{"compound": "SiH4 adsorbed on bare α-quartz SiO2(0001), closed by siloxane bridges", "system": "coverage 0.70 per nm², intact", "method": "r2SCAN+rVV10", "remark": "not checked against measurements", "energy of adsorption, negative when adsorption is favorable [eV]": -0.17}
{"compound": "Ni(111) with adsorbed CH3C(CH2)OH", "method": "RPBE//rev-vdW-DF2", "remark": "the same calculation in rev-vdW-DF2 missed its lab check", "E_ad (negative = bound) [eV]": 0.07, "formation energy w.r.t. CH4(g) + H2O(g) + H2(g) [eV]": 3.79}
{"compound": "Mo(CO)6 adsorbed on bare bixbyite In2O3(111)", "system": "coverage 0.56 per nm², intact", "method": "r2SCAN+rVV10", "remark": "not checked against measurements; the gap nearly closes, so it's sensitive to the cell and method; a bond of the surface opens", "energy of adsorption, negative when adsorption is favorable [eV]": -1.11}
{"compound": "SiCl4 on the bare GaN(10-10) surface", "system": "coverage 1.01 per nm², intact", "method": "HSE06-D3//r2SCAN+rVV10", "remark": "not checked against measurements; at best metastable, as a reacted form is lower in r2SCAN+rVV10", "energy of adsorption, negative when adsorption is favorable [eV]": -0.81}
{"compound": "Mo(C6H6)2 adsorbed on amorphous Si3N4 with 4.3 NH2 and 4.3 NH per nm²", "system": "coverage 0.86 per nm², intact", "method": "ωB97M-V//r2SCAN+rVV10", "remark": "not checked against measurements; one small patch, and a learned potential made the glass; the surface is metastable, as it has a lower form", "energy of adsorption, negative when adsorption is favorable [eV]": -0.94}
{"compound": "GeH4 on the 2×1 reconstructed Si(100) surface terminated by one F per dimer atom", "system": "coverage 0.85 per nm², intact", "method": "rev-vdW-DF2//r2SCAN+rVV10", "remark": "not checked against measurements", "energy of adsorption, negative when adsorption is favorable [eV]": -0.20}
{"compound": "SiH3OCH(CH2N(CH3)2)(CH3) adsorbed on Si-terminated NiSi2(111)", "method": "rev-vdW-DF2", "remark": "this method missed its lab check; some starts fell apart, so it may be short-lived", "E_ad (negative = bound) [eV]": -0.90, "E_f vs. CH4(g), NH3(g), H2O(g), SiH4(g) and H2(g) [eV]": 2.93}
{"compound": "W(110) with adsorbed NHNH", "method": "r2SCAN+rVV10//rev-vdW-DF2", "remark": "the same calculation in rev-vdW-DF2 missed its lab check", "E_ad (negative = bound) [eV]": -4.24, "ΔE_form (ref. NH3(g) and H2(g)) [eV]": -0.67}
{"compound": "acetone adsorbed on 4H-SiC(0001), with one OH on each top Si atom", "system": "coverage 1.02 per nm², intact", "method": "r2SCAN+rVV10", "remark": "not checked against measurements; an idealized termination", "energy of adsorption, negative when adsorption is favorable [eV]": -0.45}
{"compound": "SiMe2(NMe2)2 adsorbed on AlN(0001), with NH2 on three in four of the top Al atoms and NH3 on the rest", "system": "coverage 1.00 per nm², intact", "method": "ωB97M-V//r2SCAN+rVV10", "remark": "not checked against measurements; the slab has an unscreened polarization field", "energy of adsorption, negative when adsorption is favorable [eV]": -0.68}
{"compound": "SO2 adsorbed on bare Ir(111)", "system": "coverage 0.98 per nm², intact", "method": "vdW-DF2", "remark": "the same calculation in r2SCAN+rVV10 missed its lab check", "energy of adsorption, negative when adsorption is favorable [eV]": -0.83}
{"compound": "W(NtBu)2(NMe2)2 adsorbed on Si0.5Ge0.5(100)-(2×1), with one Cl on each dimer atom", "system": "coverage 0.41 per nm², intact", "method": "rev-vdW-DF2//r2SCAN+rVV10", "remark": "not checked against measurements; the gap nearly closes, so it's sensitive to the cell and method; one random arrangement of the alloy", "energy of adsorption, negative when adsorption is favorable [eV]": -0.54}